NiAs-type SnCu, substitutional Pd on the Sn site, 25% Pd-doped | r2SCAN+SOC | electronic DOS in a window of about ±0.4 eV centered on the Fermi energy: 0.426 states/eV per atom